| Formula | Space group | Case | Method | Remark | Result |
|---|---|---|---|---|---|
| CH3OH adsorbed on the ScSi (010) face terminated by scandium and silicon (c axis shortest, b axis longest) | - | - | detailed balance with unit sticking on r²SCAN+rVV10//rev-vdW-DF2 | the same calculation in rev-vdW-DF2 missed its lab check on binding energies; the program warned about an electronic state | log10 of the desorption rate constant in s⁻¹ (200 °C) 5.7; log10 of the desorption rate constant in s⁻¹ (300 °C) 7.4; log10 of the desorption rate constant in s⁻¹ (400 °C) 8.5 |
| α-cristobalite SiO2(101) with 4.9 single silanols per nm² | - | reaction Si-O-H* + HfCl4 → Si-O-HfCl3* + HCl (next cycle's ligand exchange; following O-H* + SiCl4 → O-SiCl3* + HCl and then O-SiCl3* + H2O → O-SiCl2(OH)* + HCl and then O-SiCl2(OH)* + H2O → O-SiCl(OH)2* + HCl and then O-SiCl(OH)2* + H2O → O-Si(OH)3* + HCl; the grafted Si is bonded to one O of the surface), 1.63 nm² cell | transition-state theory on rev-vdW-DF2//r²SCAN+rVV10 | r2SCAN+rVV10 missed its lab check on barriers | log10 of the rate constant of crossing the barrier in s⁻¹ (from the adsorbed state, 100 °C) 3.6; log10 of the rate constant of crossing the barrier in s⁻¹ (from the adsorbed state, 200 °C) 5.6; log10 of the rate constant of crossing the barrier in s⁻¹ (from the adsorbed state, 300 °C) 6.9; log10 of the rate constant of crossing the barrier in s⁻¹ (from the adsorbed state, 400 °C) 7.8 |
| a-InGaZnO (In:Ga:Zn = 1:3:2) | - | Zn atom (bonded to 4 O; 2.74 Å from the defect) at an O vacancy (charge +2; the missing O was bonded to 3 Ga; nearest metals Ga at 1.9 Å, Ga at 1.9 Å, Ga at 2.4 Å, Zn at 2.7 Å and Zn at 3.1 Å) | r²SCAN | such values missed their lab check; a learned potential made the glass | quadrupole coupling C_Q of ⁶⁷Zn -22.1 MHz; field-gradient asymmetry η 0.62 |
| β-Si3N4(0001) (NH2: 6.0 nm⁻², NH: 6.0 nm⁻²) | - | etch step (*N)2(*NH)SiH + HF(g) + H2O(g) → (*N)2(*NH)SiF + H2(g) + H2O(g) (HF replacing H, with H2O as the proton's relay), in-plane cell area of 1.50 nm² | r²SCAN+rVV10 | this method missed its lab check on barriers; a higher saddle may lie on the way | activation barrier (from the adsorbed state) 1.92 eV; transition-state energy (relative to the separated reactants) 0.58 eV; reverse barrier (from the adsorbed products) 2.73 eV |
| interstitial C at the asymmetric 52.2° grain boundary (3 -4 0)/(2 -11 10) (Σ75) in CsCl-type RuAl | - | site ranked 2 of 125 from the most stable by a learned potential, 0.75 solute atoms per nm² | r²SCAN + Landauer transport | this method missed its lab check on pure metals' clean boundaries | specific resistance added to the clean boundary's 0.115 fΩ m²; specific resistance 1.46 fΩ m²; mean electron reflection probability (incident from the (3 -4 0) grain) 66.4 %; mean electron reflection probability (incident from the (2 -11 10) grain) 66.5 %; Landauer conductance per area 0.4564 ×10¹⁵ S/m² |
| gas-phase dissociation Si(iBu)Cl3⁺ → Si(iBu)Cl2 + Cl⁺ | - | - | ωB97M-V//ωB97X-D3(BJ) | not checked against measurements | dissociation energy at 0 K 7.92 eV |
| bond-breaking step CH3CH(CH3)OH* → CH3CH(CH2)OH* + hydrogen adatom on rhodium (111) with a preadsorbed PF3 density of 3.0 nm⁻² | - | A = 1.01 nm² | harmonic transition-state theory on optB88-vdW//rev-vdW-DF2 | the same calculation in rev-vdW-DF2 missed its lab check on clean surfaces' barriers; any barrier to entering the layer is left out; may be too fast, as any rise to the separated fragments isn't counted | log10 of the reaction probability per collision from the gas (300 °C, if the layer doesn't block it) -2.1 |
| diamond cubic Si | - | Re_{Si}, charge state -1, free-carrier scattering neglected, defect concentration 1 × 10²⁰ cm⁻³ | r²SCAN + T-matrix and Boltzmann transport | this method missed its lab check on dopants that give free carriers | lattice thermal conductivity at 300 K (with only the defect's mass change) 60.3 W/(m K); lattice thermal conductivity at 300 K (with only the defect's force-constant change) 129 W/(m K) |
| monoclinic As2Se3 | P21/c, #14 | Ge_{As}, Wyckoff position 4e, coordinated by 3 Se at 2.42 Å on average | HSE06 | not checked against measurements | transition level above valence band (+1/-1) 0.83 eV; transition level below conduction band (+1/-1) 1.23 eV |
| wurtzite AlN with Ca on 16.7% of the cation sites and Hf on 16.7% of the cation sites | - | (0001) film at -2% biaxial strain, one quasi-random Al32Ca8Hf8N48 cell, single domain | r²SCAN | the same calculation in r2SCAN+rVV10 missed its lab check | piezoelectric constant d33,f of a clamped film (along its normal) 4.58 pm/V |
| polar orthorhombic ZrO2 (S.G. 29, Pca21), 3.12% O site vacancies, uncompensated | - | monodomain (111) epilayer, biaxial strain ε_∥ = 0%, Zr32O62 cell, longest lattice axis as 1, direction of P from the fluorite parent as 3 | PBEsol | not checked against measurements | piezoelectric constant d33,f of a clamped film (along its normal) -2.04 pm/V |
| low-density a-InGaZnO4 model with ρ = 5.53 g·cm⁻³ | - | H atom (of a hydroxyl; nearest O at 0.968 and 2.88 Å; its O has Zn at 2.03 Å (which has 4 O), Zn at 2.05 Å (4 O), In at 2.47 Å (6 O)) at interstitial H (charge +1; as a hydroxyl; nearest metals Zn at 2.5 Å, Zn at 2.5 Å, In at 2.8 Å, Zn at 3.4 Å and In at 3.5 Å) | HSE06 on r²SCAN geometries | such values missed their lab check, which had only other elements; a learned potential made the glass | quadrupole coupling C_Q of ²H 0.304 MHz; field-gradient asymmetry η 0.02 |
| clean Si0.75Ge0.25(001)-(2×1) at the in-plane lattice constant of Si (−1.0% strain) | - | reaction C (adatom) + Si (top layer) → C (top layer) + Si (adatom) (an adatom's exchange into the top layer), surface supercell of 2.36 nm² | HSE06-D3(BJ)//r²SCAN+rVV10 | not checked against measurements; one random arrangement of the alloy | activation barrier 0.97 eV; reverse barrier 1.26 eV |
| gas-phase abstraction Ni(tmeda)Cl2 + OH → Ni(CH3N(CH3)CH2CHN(CH3)CH3)Cl2 + H2O | - | tmeda: tetramethylethylenediamine | PW6B95-D3(BJ)//ωB97X-D3(BJ) | the same calculation in ωB97M-V missed its lab check on activation energies; spin-contaminated | activation enthalpy at 298 K (from separated reactants, doublet path) 10.8 kJ/mol |
| acetic acid adsorbed on a free monolayer of MoS2 | - | adsorbed as the whole molecule, 0.72 per square nanometre | r²SCAN+rVV10 | not checked against measurements | adsorption energy (negative if bound) -0.31 eV |
| monoclinic HfZrO4 | P21, #4 | B_{Zr}, atomically ordered alloy | DD-RSH-CAM | a further charge may be stable; this method missed its lab check | highest stable charge 3 e; lowest stable charge -1 e |
| electron-attachment-induced cleavage of vapor-phase WF3(NH2) into neutral WF2(NH2) and the atomic fluorine anion | - | - | r²SCAN-D4//ωB97X-D3(BJ) | not checked against measurements; a ground state's spin is unsure | thermochemical threshold energy at 0 K 2.02 eV |
| a free-standing (111) film of 8 cation layers cut from polar orthorhombic (Pca21) ZrO2 | - | polar axis c, with 4 H2O taken up on each face and 1 × (H⁺ taken off on the positive face and H⁺ added on the negative face) per 46 Å² cell | PBEsol on r²SCAN+rVV10 geometries | not checked against measurements; some molecules are loosely bound and turn easily; sensitive to the arrangement of H | vacuum level at the polarization's positive face minus that at its negative face 0.92 eV |
| Σ11 (113) symmetric tilt grain boundary about the [1-10] axis in fluorite CoSi2, with S substituting for Co | - | 2.13 at/nm² of solute | LAK + Landauer transport | the same calculation in r2SCAN missed its lab check on pure metals' clean boundaries; may not be converged | specific resistance added to the clean boundary's 0.68 fΩ m²; specific resistance 2.75 fΩ m²; mean electron reflection probability 68.6 %; Landauer conductance per area 0.2497 ×10¹⁵ S/m² |
| the gas-phase reaction Nb(CH3)3Cl2 → Nb(CH3)2Cl2 + CH3 | - | - | ωB97M(2)//PBE0-D3(BJ) | not checked against measurements | reaction enthalpy at 298 K 199.1 kJ/mol |
| bare Cu(111) | - | reaction RuO4 → RuO3* + O* at a full inhibitor layer of CF3COOH (bound by CF3COOH → C2O2F3* + ½ H2; 6.1 per nm²), less one molecule per cell,, 1.48 nm² cell | rev-vdW-DF2//r²SCAN+rVV10 | not checked against measurements; the inhibitors move aside, over an unknown barrier | reaction energy (from the separated reactants to the adsorbed products) -1.78 eV |
| gas-phase dissociation W(NtBu)(NMe2)2 → W(NMe2)2 + NtBu | - | - | PBE0-D3(BJ)//ωB97X-D3(BJ) | not checked against measurements; a ground state's spin is unsure | bond dissociation energy at 0 K 5.72 eV |
| the reaction MoO2* → MoO* + O* on Mo(321) | - | - | harmonic transition-state theory on RPBE//rev-vdW-DF2 | - | log10 of the forward rate constant in s⁻¹ (200 °C) 3.7; log10 of the forward rate constant in s⁻¹ (300 °C) 5.4; log10 of the forward rate constant in s⁻¹ (400 °C) 6.6; log10 of the backward rate constant in s⁻¹ (300 °C, per site at unit coverages) 5.3 |
| alpha-Al2O3 | R-3c, #167 | As_{i}, q = +3, defect density 1×10²⁰ cm⁻³, without phonon-carrier scattering, orientational average | PBEsol (partly with r²SCAN force constants) + T-matrix and Boltzmann transport | the same calculation in r2SCAN missed its lab check on dopants that give free carriers; the defect's scattering is probably a little low | lattice thermal conductivity at 300 K (free paths limited by boundaries to 20 nm) 8.92 W/(m K); lattice thermal conductivity at 300 K (free paths limited by boundaries to 100 nm) 13.3 W/(m K); lattice thermal conductivity at 300 K (free paths limited by boundaries to 1000 nm) 19.6 W/(m K) |